Relaxed structures from a DFT study of Ni(Me-amd)2 adsorbed on Ni/Si-terminated NiSi(111) precovered with 3.9 CH3 per nm²

They can include metastable forms and reference structures, such as a clean host or a free molecule. Learned potentials proposed many of the starting structures, and made any amorphous part.

A slab (C14H36N4Ni57Si64), relaxed in rev-vdW-DF2 with the first 68 atoms held:
175
Lattice="12.7812 0 0 -2.3901 12.0786 0 0 0 27.5" pbc="T T F"
Si 12.391 1.375 6
Si 5.402 4.395 6
Si 11.195 7.415 6
Si 4.207 10.434 6
Ni 7.761 0.351 6.214
Ni 0.773 3.371 6.214
Ni 6.566 6.391 6.214
Ni -0.422 9.41 6.214
Si 2.795 2.331 6.349
Si 8.588 5.351 6.349
Si 1.6 8.37 6.349
Si 7.393 11.39 6.349
Si 8.068 2.721 6.425
Si 1.08 5.741 6.425
Si 6.873 8.76 6.425
Si -0.115 11.78 6.425
Ni 10.09 1.681 6.56
Ni 3.102 4.701 6.56
Ni 8.895 7.721 6.56
Ni 1.907 10.74 6.56
Si 5.46 0.657 6.774
Si 11.253 3.677 6.774
Si 4.265 6.697 6.774
Si 10.058 9.716 6.774
Ni 4.741 2.824 7.511
Ni 10.534 5.844 7.511
Ni 3.546 8.863 7.511
Ni 9.339 11.883 7.511
Ni 1.213 1.257 7.78
Ni 7.007 4.277 7.78
Ni 0.018 7.296 7.78
Ni 5.811 10.316 7.78
Si 7.483 0.404 8.517
Si 0.494 3.424 8.517
Si 6.288 6.443 8.517
Si -0.701 9.463 8.517
Ni 8.646 2.4 8.731
Ni 1.658 5.42 8.731
Ni 7.451 8.439 8.731
Ni 0.463 11.459 8.731
Si 10.668 1.36 8.866
Si 3.16 1.75 8.942
Si 3.68 4.379 8.866
Si 8.953 4.77 8.942
Si 9.473 7.399 8.866
Si 1.965 7.789 8.942
Si 2.485 10.419 8.866
Si 7.758 10.809 8.942
Ni 5.182 0.71 9.077
Ni 10.975 3.73 9.077
Ni 3.987 6.749 9.077
Ni 9.78 9.769 9.077
Si 6.345 2.706 9.291
Si -0.643 5.725 9.291
Si 5.15 8.745 9.291
Si -1.838 11.765 9.291
Ni -0.167 1.853 10.028
Ni 5.627 4.873 10.028
Ni -1.362 7.892 10.028
Ni 4.432 10.912 10.028
Ni 9.087 0.286 10.296
Ni 2.099 3.305 10.296
Ni 7.892 6.325 10.296
Ni 0.903 9.345 10.296
Si 8.368 2.453 11.033
Si 1.38 5.472 11.033
Si 7.173 8.492 11.033
Si 0.185 11.512 11.033
Ni 9.535 4.461 11.214
Ni 2.537 7.477 11.245
Ni 3.742 1.46 11.317
Ni 8.309 10.525 11.291
Si 5.783 0.403 11.431
Si 11.028 0.794 11.432
Si 11.535 3.384 11.434
Si 4.046 3.805 11.428
Si 4.547 6.396 11.45
Si 10.322 9.428 11.418
Ni -0.941 5.747 11.524
Si 9.83 6.832 11.465
Ni 4.856 8.742 11.534
Si 2.852 9.837 11.452
Ni -2.125 11.783 11.548
Ni 6.079 2.737 11.58
Si 1.437 1.703 11.738
Si 7.26 4.718 11.715
Si 0.243 7.744 11.734
Si 6.017 10.766 11.758
Ni -0.495 9.943 12.602
Ni 0.638 3.895 12.672
Ni 6.456 6.863 12.685
Ni 7.633 0.996 12.79
Ni 9.954 2.335 12.828
Ni 2.954 5.329 12.821
Ni 1.738 11.339 12.832
Ni 8.687 8.371 12.854
Ni 11.528 0.397 13.6
Ni 4.462 3.409 13.64
Si 9.2 4.355 13.59
Ni 10.329 6.457 13.65
Si 2.164 7.364 13.602
Ni 3.407 9.407 13.646
Si 3.287 1.38 13.669
Ni 6.811 4.439 13.836
Si -0.415 5.524 13.805
Si 5.554 8.586 13.783
Ni 1 1.601 13.884
Ni -0.158 7.718 13.894
Si 10.652 8.828 13.906
Ni 5.721 10.758 13.945
Si -1.718 11.422 13.904
Si 3.735 11.733 13.866
Si 4.866 5.672 14.118
Si 8.087 10.373 14.14
Si 11.801 2.716 14.165
Si 9.383 0.62 14.305
Si 2.262 3.635 14.305
Si 8.109 6.473 14.278
Si 1.191 9.611 14.26
Si 6.135 2.19 14.464
Ni 4.57 0.337 15.226
C 4.597 6.276 15.935
C 11.527 3.258 16.005
H 6.797 4.374 16.044
N 0.818 9.675 16.038
C 8.285 10.031 16.043
C 2.038 4.154 16.133
H 3.557 6.592 16.085
C 9.281 0.933 16.184
H 10.464 3.468 16.187
H 1.665 5.19 16.161
C 8.152 6.656 16.179
H 5.24 7.127 16.196
H 9.236 9.512 16.236
N 6.445 2.343 16.307
H -0.691 4.165 16.257
H 8.885 1.936 16.372
H 8.821 7.487 16.432
H 1.719 7.824 16.422
H 7.457 9.415 16.424
N 0.651 11.963 16.395
H 10.279 0.868 16.635
H 1.462 1.276 16.593
H 4.812 5.447 16.627
H 8.594 5.74 16.595
H 8.302 10.973 16.605
H 8.63 0.186 16.661
H 11.848 2.446 16.678
H 1.326 3.518 16.671
H 3.005 4.12 16.653
H 7.177 6.83 16.655
H -0.034 7.81 16.717
C 0.245 10.752 16.667
N 5.764 0.195 16.758
C 6.924 3.611 16.831
C 0.88 8.423 16.805
H 3.23 10.201 16.85
H 3.086 1.871 17.008
C 2.419 1.004 17.081
H 7.998 3.595 17.096
C 6.353 1.293 17.166
C 3.434 11.039 17.529
H -1.675 11.198 17.521
H -1.243 9.478 17.585
H 6.35 3.935 17.715
C -0.846 10.494 17.681
H 1.079 8.636 17.867
H 4.43 10.873 17.969
H 2.229 0.799 18.148
H 2.681 11.019 18.338
C 6.885 1.454 18.565
H 7.903 1.866 18.566
H -0.487 10.632 18.715
H 6.888 0.505 19.11
H 6.244 2.158 19.12

A slab (C14H36N4Ni57Si64), relaxed in rev-vdW-DF2 with the first 68 atoms held:
175
Lattice="12.7812 0 0 -2.3901 12.0786 0 0 0 27.5" pbc="T T F"
Si 12.391 1.375 6
Si 5.402 4.395 6
Si 11.195 7.415 6
Si 4.207 10.434 6
Ni 7.761 0.351 6.214
Ni 0.773 3.371 6.214
Ni 6.566 6.391 6.214
Ni -0.422 9.41 6.214
Si 2.795 2.331 6.349
Si 8.588 5.351 6.349
Si 1.6 8.37 6.349
Si 7.393 11.39 6.349
Si 8.068 2.721 6.425
Si 1.08 5.741 6.425
Si 6.873 8.76 6.425
Si -0.115 11.78 6.425
Ni 10.09 1.681 6.56
Ni 3.102 4.701 6.56
Ni 8.895 7.721 6.56
Ni 1.907 10.74 6.56
Si 5.46 0.657 6.774
Si 11.253 3.677 6.774
Si 4.265 6.697 6.774
Si 10.058 9.716 6.774
Ni 4.741 2.824 7.511
Ni 10.534 5.844 7.511
Ni 3.546 8.863 7.511
Ni 9.339 11.883 7.511
Ni 1.213 1.257 7.78
Ni 7.007 4.277 7.78
Ni 0.018 7.296 7.78
Ni 5.811 10.316 7.78
Si 7.483 0.404 8.517
Si 0.494 3.424 8.517
Si 6.288 6.443 8.517
Si -0.701 9.463 8.517
Ni 8.646 2.4 8.731
Ni 1.658 5.42 8.731
Ni 7.451 8.439 8.731
Ni 0.463 11.459 8.731
Si 10.668 1.36 8.866
Si 3.16 1.75 8.942
Si 3.68 4.379 8.866
Si 8.953 4.77 8.942
Si 9.473 7.399 8.866
Si 1.965 7.789 8.942
Si 2.485 10.419 8.866
Si 7.758 10.809 8.942
Ni 5.182 0.71 9.077
Ni 10.975 3.73 9.077
Ni 3.987 6.749 9.077
Ni 9.78 9.769 9.077
Si 6.345 2.706 9.291
Si -0.643 5.725 9.291
Si 5.15 8.745 9.291
Si -1.838 11.765 9.291
Ni -0.167 1.853 10.028
Ni 5.627 4.873 10.028
Ni -1.362 7.892 10.028
Ni 4.432 10.912 10.028
Ni 9.087 0.286 10.296
Ni 2.099 3.305 10.296
Ni 7.892 6.325 10.296
Ni 0.903 9.345 10.296
Si 8.368 2.453 11.033
Si 1.38 5.472 11.033
Si 7.173 8.492 11.033
Si 0.185 11.512 11.033
Ni 3.75 1.436 11.22
Ni 8.358 10.509 11.249
Ni 9.501 4.455 11.253
Ni 2.55 7.467 11.255
Si 11.037 0.788 11.416
Si 11.512 3.392 11.433
Si 9.858 6.801 11.448
Si 10.412 9.462 11.415
Si 2.848 9.836 11.409
Si 5.752 0.352 11.453
Ni 6.042 2.704 11.507
Si 4.035 3.818 11.464
Si 4.554 6.369 11.5
Ni 4.862 8.739 11.541
Ni -0.912 5.743 11.568
Ni -2.092 11.809 11.574
Si 1.461 1.728 11.734
Si 0.24 7.78 11.726
Si 6.05 10.761 11.716
Si 7.205 4.735 11.913
Ni 6.528 6.939 12.594
Ni 7.641 0.883 12.699
Ni 0.589 3.931 12.677
Ni -0.506 10.05 12.706
Ni 9.926 2.298 12.843
Ni 8.779 8.375 12.759
Ni 1.777 11.347 12.832
Ni 2.938 5.305 12.945
Ni 11.486 0.356 13.592
Si 3.332 1.219 13.594
Ni 4.517 3.282 13.629
Si 9.295 4.414 13.615
Si 2.178 7.398 13.612
Ni 3.34 9.451 13.585
Si 7.962 10.391 13.584
Si 6.667 2.611 13.726
Ni 10.455 6.461 13.687
Ni 0.979 1.496 13.85
Si 5.316 8.5 13.827
Ni -0.151 7.778 13.854
Si 10.666 8.881 13.923
Ni 5.631 10.689 13.858
Si 11.794 2.632 14.144
Si 2.263 3.351 14.147
Si -0.141 5.573 14.139
Si 3.633 11.757 14.133
Ni 6.947 4.797 14.244
Si 8.241 6.718 14.187
Si 9.322 0.523 14.279
Si 1.177 9.633 14.294
Si -1.875 11.337 14.366
Si 4.537 5.337 14.619
Ni 6.005 6.937 15.136
C 5.718 0.181 15.968
C 11.414 3.017 15.989
C 0.388 5.493 16.008
N 8.107 7.014 16.026
H 8.412 9.079 15.982
H 4.736 0.655 16.109
H 1.256 6.158 16.128
C 9.128 0.482 16.188
H 11.051 4.038 16.167
N 7.371 4.845 16.243
C 1.08 9.683 16.205
H 6.493 0.868 16.329
H 10.618 2.321 16.273
C -1.672 11.412 16.287
H 0.654 4.49 16.361
N 4.033 5.235 16.42
H 6.397 3.026 16.511
H 3.887 3.152 16.457
H 6.066 11.734 16.466
H 10.111 0.288 16.644
H 8.715 1.41 16.605
H -0.494 2.813 16.627
H -0.437 5.884 16.626
H 0.21 9.116 16.568
H 1.991 9.196 16.586
H 1.03 10.705 16.603
H 3.372 11.345 16.58
H -0.804 12.018 16.588
N 5.006 7.291 16.734
C 8.62 8.234 16.654
H 10.205 11.919 16.659
C 7.957 5.878 16.794
H 9.713 8.191 16.809
H -1.603 10.42 16.757
H 5.802 9.213 16.886
C 7.066 3.688 17.073
C 3.587 4.007 17.079
H 2.494 3.959 17.211
C 4.195 6.352 17.176
H 7.976 3.12 17.332
C 5.099 8.569 17.428
H 4.131 9.1 17.46
H 8.119 8.425 17.614
H 6.56 3.977 18.01
H 4.068 3.895 18.066
C 8.451 5.883 18.212
H 9.369 6.478 18.303
C 3.449 6.504 18.475
H 5.459 8.45 18.467
H 8.66 4.865 18.558
H 2.624 5.788 18.555
H 3.033 7.519 18.551
H 7.699 6.325 18.888
H 4.119 6.363 19.339

A slab (C14H36N4Ni57Si64), relaxed in rev-vdW-DF2 with the first 68 atoms held:
175
Lattice="12.7812 0 0 -2.3901 12.0786 0 0 0 27.5" pbc="T T F"
Si 12.391 1.375 6
Si 5.402 4.395 6
Si 11.195 7.415 6
Si 4.207 10.434 6
Ni 7.761 0.351 6.214
Ni 0.773 3.371 6.214
Ni 6.566 6.391 6.214
Ni -0.422 9.41 6.214
Si 2.795 2.331 6.349
Si 8.588 5.351 6.349
Si 1.6 8.37 6.349
Si 7.393 11.39 6.349
Si 8.068 2.721 6.425
Si 1.08 5.741 6.425
Si 6.873 8.76 6.425
Si -0.115 11.78 6.425
Ni 10.09 1.681 6.56
Ni 3.102 4.701 6.56
Ni 8.895 7.721 6.56
Ni 1.907 10.74 6.56
Si 5.46 0.657 6.774
Si 11.253 3.677 6.774
Si 4.265 6.697 6.774
Si 10.058 9.716 6.774
Ni 4.741 2.824 7.511
Ni 10.534 5.844 7.511
Ni 3.546 8.863 7.511
Ni 9.339 11.883 7.511
Ni 1.213 1.257 7.78
Ni 7.007 4.277 7.78
Ni 0.018 7.296 7.78
Ni 5.811 10.316 7.78
Si 7.483 0.404 8.517
Si 0.494 3.424 8.517
Si 6.288 6.443 8.517
Si -0.701 9.463 8.517
Ni 8.646 2.4 8.731
Ni 1.658 5.42 8.731
Ni 7.451 8.439 8.731
Ni 0.463 11.459 8.731
Si 10.668 1.36 8.866
Si 3.16 1.75 8.942
Si 3.68 4.379 8.866
Si 8.953 4.77 8.942
Si 9.473 7.399 8.866
Si 1.965 7.789 8.942
Si 2.485 10.419 8.866
Si 7.758 10.809 8.942
Ni 5.182 0.71 9.077
Ni 10.975 3.73 9.077
Ni 3.987 6.749 9.077
Ni 9.78 9.769 9.077
Si 6.345 2.706 9.291
Si -0.643 5.725 9.291
Si 5.15 8.745 9.291
Si -1.838 11.765 9.291
Ni -0.167 1.853 10.028
Ni 5.627 4.873 10.028
Ni -1.362 7.892 10.028
Ni 4.432 10.912 10.028
Ni 9.087 0.286 10.296
Ni 2.099 3.305 10.296
Ni 7.892 6.325 10.296
Ni 0.903 9.345 10.296
Si 8.368 2.453 11.033
Si 1.38 5.472 11.033
Si 7.173 8.492 11.033
Si 0.185 11.512 11.033
Ni 9.541 4.462 11.176
Ni 2.532 7.479 11.236
Ni 3.746 1.464 11.269
Ni 8.322 10.489 11.307
Si 5.781 0.391 11.418
Si 4.042 3.828 11.4
Si 4.546 6.414 11.45
Si 11.026 0.779 11.479
Si 11.524 3.373 11.454
Ni -0.96 5.746 11.513
Si 9.828 6.842 11.462
Ni 4.855 8.772 11.545
Si 10.349 9.412 11.488
Si 2.839 9.843 11.461
Ni 6.098 2.766 11.629
Ni -2.121 11.781 11.591
Si 1.446 1.714 11.729
Si 7.269 4.743 11.731
Si 0.242 7.753 11.75
Si 6.005 10.792 11.758
Ni -0.479 9.981 12.586
Ni 7.688 0.931 12.665
Ni 0.641 3.903 12.685
Ni 6.421 6.915 12.736
Ni 2.933 5.359 12.839
Ni 1.754 11.406 12.792
Ni 9.934 2.328 12.891
Ni 8.731 8.349 12.855
Si 9.277 4.454 13.51
Si 3.326 1.34 13.636
Ni 4.438 3.405 13.565
Si 2.176 7.462 13.607
Ni 11.496 0.406 13.689
Si -0.278 5.654 13.722
Ni 10.388 6.539 13.664
Ni 3.346 9.516 13.678
Si 7.887 10.358 13.677
Si 5.387 8.563 13.845
Ni 1.016 1.573 13.867
Ni 6.829 4.551 13.85
Ni -0.142 7.84 13.917
Ni 5.609 10.766 13.933
Si -1.675 11.387 13.917
Si 3.636 11.895 13.97
Si 6.285 2.254 14.077
Si 11.832 2.735 14.144
Si 4.817 5.696 14.134
Si 9.324 0.554 14.327
Si 2.284 3.578 14.29
Si 8.134 6.551 14.271
Si 1.118 9.754 14.312
Si 10.655 8.716 14.678
Ni 9.459 10.582 15.352
C 6.988 3.137 15.67
H 7.007 4.267 15.666
H 8.004 2.825 15.942
C 11.445 3.434 15.905
H 11.424 4.532 15.922
C 4.539 6.145 15.994
H -0.123 7.193 16.149
H 7.16 0.442 16.163
N 9.254 0.648 16.158
H 10.441 3.086 16.185
C 2.075 3.836 16.17
H 3.477 6.354 16.18
C 7.94 6.689 16.162
C 1.025 10.236 16.16
H 5.117 7.028 16.298
H 1.519 11.209 16.307
H 1.483 4.739 16.388
H 7.731 7.737 16.411
N 11.521 0.222 16.483
H 0.824 0.345 16.541
H 6.266 2.913 16.474
N 10.915 8.284 16.519
H -0.015 10.301 16.514
H 1.569 2.966 16.613
H -0.604 3.087 16.646
H 3.061 3.933 16.643
H 4.845 5.294 16.625
H 7.127 6.073 16.561
H 8.883 6.385 16.641
H 1.558 9.481 16.759
C 7.985 0.493 16.883
C 10.388 0.685 16.942
C -0.806 7.399 16.987
N 9.122 9.605 17.008
C -0.026 0.419 17.237
H 7.179 10.322 17.179
H -1.191 6.428 17.346
C 9.999 8.711 17.412
H 5.575 11.629 17.457
H 7.786 1.327 17.571
H 0.031 1.404 17.725
H -0.213 7.869 17.789
C 7.944 9.872 17.822
H -2.29 11.714 18.006
H 7.512 8.948 18.24
C 10.229 1.264 18.329
H 9.714 2.235 18.288
H 8.15 10.561 18.661
H 11.191 1.4 18.83
H 9.793 7.064 18.791
C 10.006 8.145 18.806
H 9.618 0.596 18.956
H 11.001 8.269 19.259
H 9.272 8.635 19.452

A slab (C14H36N4Ni57Si64), relaxed in rev-vdW-DF2 with the first 68 atoms held:
175
Lattice="12.7812 0 0 -2.3901 12.0786 0 0 0 27.5" pbc="T T F"
Si 12.391 1.375 6
Si 5.402 4.395 6
Si 11.195 7.415 6
Si 4.207 10.434 6
Ni 7.761 0.351 6.214
Ni 0.773 3.371 6.214
Ni 6.566 6.391 6.214
Ni -0.422 9.41 6.214
Si 2.795 2.331 6.349
Si 8.588 5.351 6.349
Si 1.6 8.37 6.349
Si 7.393 11.39 6.349
Si 8.068 2.721 6.425
Si 1.08 5.741 6.425
Si 6.873 8.76 6.425
Si -0.115 11.78 6.425
Ni 10.09 1.681 6.56
Ni 3.102 4.701 6.56
Ni 8.895 7.721 6.56
Ni 1.907 10.74 6.56
Si 5.46 0.657 6.774
Si 11.253 3.677 6.774
Si 4.265 6.697 6.774
Si 10.058 9.716 6.774
Ni 4.741 2.824 7.511
Ni 10.534 5.844 7.511
Ni 3.546 8.863 7.511
Ni 9.339 11.883 7.511
Ni 1.213 1.257 7.78
Ni 7.007 4.277 7.78
Ni 0.018 7.296 7.78
Ni 5.811 10.316 7.78
Si 7.483 0.404 8.517
Si 0.494 3.424 8.517
Si 6.288 6.443 8.517
Si -0.701 9.463 8.517
Ni 8.646 2.4 8.731
Ni 1.658 5.42 8.731
Ni 7.451 8.439 8.731
Ni 0.463 11.459 8.731
Si 10.668 1.36 8.866
Si 3.16 1.75 8.942
Si 3.68 4.379 8.866
Si 8.953 4.77 8.942
Si 9.473 7.399 8.866
Si 1.965 7.789 8.942
Si 2.485 10.419 8.866
Si 7.758 10.809 8.942
Ni 5.182 0.71 9.077
Ni 10.975 3.73 9.077
Ni 3.987 6.749 9.077
Ni 9.78 9.769 9.077
Si 6.345 2.706 9.291
Si -0.643 5.725 9.291
Si 5.15 8.745 9.291
Si -1.838 11.765 9.291
Ni -0.167 1.853 10.028
Ni 5.627 4.873 10.028
Ni -1.362 7.892 10.028
Ni 4.432 10.912 10.028
Ni 9.087 0.286 10.296
Ni 2.099 3.305 10.296
Ni 7.892 6.325 10.296
Ni 0.903 9.345 10.296
Si 8.368 2.453 11.033
Si 1.38 5.472 11.033
Si 7.173 8.492 11.033
Si 0.185 11.512 11.033
Ni 9.555 4.456 11.236
Ni 8.335 10.504 11.241
Ni 3.734 1.461 11.312
Ni 2.546 7.48 11.251
Si 5.778 0.405 11.438
Si 11.029 0.803 11.417
Si 4.048 3.802 11.439
Si 4.551 6.4 11.441
Si 9.852 6.807 11.418
Si 10.357 9.427 11.423
Si 2.85 9.849 11.446
Si 11.566 3.398 11.459
Ni 4.859 8.759 11.528
Ni -2.117 11.784 11.545
Ni 6.086 2.736 11.581
Ni -0.898 5.75 11.577
Si 7.277 4.714 11.718
Si 0.258 7.757 11.714
Si 6.035 10.774 11.741
Si 1.412 1.734 11.751
Ni 6.468 6.871 12.649
Ni -0.496 9.961 12.6
Ni 7.64 0.972 12.785
Ni 2.973 5.338 12.84
Ni 8.732 8.338 12.789
Ni 1.742 11.349 12.843
Ni 9.945 2.316 12.859
Ni 0.569 3.975 12.854
Ni 11.536 0.367 13.561
Ni 4.516 3.414 13.639
Si 9.285 4.398 13.622
Ni 10.315 6.497 13.603
Si 2.148 7.348 13.613
Ni 3.374 9.4 13.629
Si 7.996 10.395 13.601
Si 3.304 1.393 13.659
Ni 6.86 4.486 13.843
Ni -0.176 7.694 13.831
Si 5.434 8.492 13.798
Ni 1.02 1.613 13.896
Ni 5.696 10.678 13.914
Si -1.661 11.448 13.907
Si 3.733 11.717 13.885
Si 10.644 8.848 13.964
Si 4.899 5.686 14.135
Si 11.78 2.679 14.192
Si -0.553 5.48 14.237
Si 8.114 6.531 14.25
Si 1.167 9.578 14.235
Si 9.379 0.553 14.293
Si 2.311 3.641 14.324
Si 6.233 2.204 14.431
Ni 4.624 0.451 15.249
H 7.055 4.416 15.956
C 4.733 6.248 15.977
N 0.886 9.691 16.013
C 11.626 2.671 16.114
C 8.1 7.045 16.096
C 9.286 0.479 16.2
N 6.673 2.391 16.246
C 2.315 4.098 16.18
C -0.71 5.678 16.168
H 3.787 6.777 16.157
H 7.591 8.018 16.194
H 2.203 5.186 16.267
H -0.904 6.747 16.329
H 5.55 6.923 16.26
H 1.643 7.757 16.296
H 11.666 1.619 16.423
H 9.148 7.176 16.404
N 0.693 11.98 16.396
H 1.573 1.367 16.518
H 10.686 3.112 16.475
H 11.183 5.135 16.518
H 6.028 11.952 16.497
H -0.323 3.198 16.592
H 3.287 3.824 16.613
H 4.774 5.361 16.627
C 0.279 10.767 16.631
H 7.804 12.054 16.565
H 9.22 1.47 16.665
C 7.272 3.633 16.706
N 5.798 0.338 16.794
H 1.524 3.614 16.764
H 8.374 3.579 16.797
H 0.159 5.38 16.767
H 7.624 6.326 16.775
C 1.143 8.539 16.882
H 3.181 10.36 16.933
C 2.446 1.004 17.095
C 6.495 1.393 17.148
H 3.166 1.826 17.165
H 0.225 8.1 17.299
H -1.288 9.494 17.381
H -1.643 11.227 17.49
C -0.85 10.476 17.596
C 3.408 11.203 17.597
H 6.845 3.966 17.665
H 1.804 8.821 17.72
H 2.119 0.74 18.113
H 4.391 11.003 18.053
H 2.647 11.232 18.398
C 7.05 1.56 18.539
H 8.072 1.96 18.527
H -0.513 10.484 18.647
H 7.049 0.617 19.092
H 6.421 2.273 19.097

A slab (C6H18Ni56Si64), relaxed in rev-vdW-DF2 with the first 68 atoms held:
144
Lattice="12.7812 0 0 -2.3901 12.0786 0 0 0 27.5" pbc="T T F"
Si 12.391 1.375 6
Si 5.402 4.395 6
Si 11.195 7.415 6
Si 4.207 10.434 6
Ni 7.761 0.351 6.214
Ni 0.773 3.371 6.214
Ni 6.566 6.391 6.214
Ni -0.422 9.41 6.214
Si 2.795 2.331 6.349
Si 8.588 5.351 6.349
Si 1.6 8.37 6.349
Si 7.393 11.39 6.349
Si 8.068 2.721 6.425
Si 1.08 5.741 6.425
Si 6.873 8.76 6.425
Si -0.115 11.78 6.425
Ni 10.09 1.681 6.56
Ni 3.102 4.701 6.56
Ni 8.895 7.721 6.56
Ni 1.907 10.74 6.56
Si 5.46 0.657 6.774
Si 11.253 3.677 6.774
Si 4.265 6.697 6.774
Si 10.058 9.716 6.774
Ni 4.741 2.824 7.511
Ni 10.534 5.844 7.511
Ni 3.546 8.863 7.511
Ni 9.339 11.883 7.511
Ni 1.213 1.257 7.78
Ni 7.007 4.277 7.78
Ni 0.018 7.296 7.78
Ni 5.811 10.316 7.78
Si 7.483 0.404 8.517
Si 0.494 3.424 8.517
Si 6.288 6.443 8.517
Si -0.701 9.463 8.517
Ni 8.646 2.4 8.731
Ni 1.658 5.42 8.731
Ni 7.451 8.439 8.731
Ni 0.463 11.459 8.731
Si 10.668 1.36 8.866
Si 3.16 1.75 8.942
Si 3.68 4.379 8.866
Si 8.953 4.77 8.942
Si 9.473 7.399 8.866
Si 1.965 7.789 8.942
Si 2.485 10.419 8.866
Si 7.758 10.809 8.942
Ni 5.182 0.71 9.077
Ni 10.975 3.73 9.077
Ni 3.987 6.749 9.077
Ni 9.78 9.769 9.077
Si 6.345 2.706 9.291
Si -0.643 5.725 9.291
Si 5.15 8.745 9.291
Si -1.838 11.765 9.291
Ni -0.167 1.853 10.028
Ni 5.627 4.873 10.028
Ni -1.362 7.892 10.028
Ni 4.432 10.912 10.028
Ni 9.087 0.286 10.296
Ni 2.099 3.305 10.296
Ni 7.892 6.325 10.296
Ni 0.903 9.345 10.296
Si 8.368 2.453 11.033
Si 1.38 5.472 11.033
Si 7.173 8.492 11.033
Si 0.185 11.512 11.033
Ni 3.735 1.449 11.25
Ni 9.532 4.457 11.221
Ni 2.529 7.458 11.216
Ni 8.299 10.533 11.328
Si 5.754 0.361 11.419
Si 11.02 0.807 11.421
Si 11.551 3.396 11.445
Si 4.039 3.815 11.431
Si 10.302 9.421 11.415
Ni -0.939 5.75 11.537
Si 4.542 6.393 11.453
Si 9.825 6.823 11.49
Ni 4.847 8.743 11.536
Si 2.837 9.818 11.498
Ni 6.064 2.733 11.567
Ni -2.134 11.794 11.555
Si 1.443 1.712 11.74
Si 7.253 4.726 11.735
Si 0.243 7.758 11.794
Si 6.003 10.766 11.777
Ni -0.504 9.942 12.533
Ni 7.687 0.9 12.588
Ni 0.643 3.897 12.724
Ni 6.437 6.894 12.713
Ni 9.956 2.351 12.816
Ni 2.947 5.337 12.845
Ni 1.747 11.389 12.843
Ni 8.688 8.39 12.869
Ni 11.468 0.397 13.597
Si 3.36 1.354 13.633
Ni 4.497 3.414 13.612
Si 9.198 4.393 13.601
Si 2.238 7.404 13.609
Ni 10.354 6.494 13.689
Ni 3.398 9.496 13.714
Si -0.345 5.599 13.818
Si 5.533 8.633 13.788
Ni 1.027 1.524 13.882
Si 6.419 2.332 13.942
Ni 6.834 4.563 13.873
Si 10.664 8.863 13.949
Si -1.816 11.355 13.908
Ni -0.117 7.795 14.003
Ni 5.631 10.811 13.951
Si 3.662 11.913 14.002
Si 11.821 2.681 14.15
Si 4.836 5.701 14.151
Si 1.175 9.623 14.228
Si 8.009 10.389 14.161
Si 9.302 0.664 14.298
Si 2.311 3.556 14.306
Si 8.117 6.553 14.302
C 11.557 3.185 15.988
C 4.573 6.219 15.984
C 8.938 1.057 16.13
C 8.24 10.11 16.066
H 8.571 2.09 16.233
H 10.51 3.456 16.177
C 2.149 3.771 16.188
H 3.5 6.246 16.219
C 7.968 6.676 16.197
H 4.99 7.207 16.217
H -0.596 4.037 16.279
H 8.914 9.271 16.28
H 1.659 4.725 16.439
H 8.165 0.378 16.521
H 7.246 7.441 16.509
H 8.677 11.018 16.509
H 11.822 2.326 16.625
H 1.564 2.951 16.626
H 3.151 3.758 16.639
H 5.059 5.474 16.634
H 7.649 5.706 16.609
H 8.953 6.921 16.621
H 7.271 9.919 16.553
H 9.841 0.941 16.744
